Simulation summary

Crystal, Space group, System, Theory, Result
AgAlO2, "P63/mmc, #194", +4.5% biaxial strain parallel to (0001), DFT-PBEsol, static permittivity 10.6
CuGaN2Rb, "P-4m2, #115", -, PET-OMat-S (machine-learned potential), volume 17.9 Å³ per atom
FeCo2NiB2, Fmm2, -3% biaxial strain in the (100) plane, PET-OMat-S (machine-learned potential), volume 8.5 Å³ per atom
In9La2Mg, "P-3m1, #164", "+3% (0001) biaxial strain, out-of-plane dimension fixed", PET-OMat-S (machine-learned potential), "energy relative to the unstrained cell 14.76 meV/atom; mean in-plane stress, positive in tension 2.687 GPa"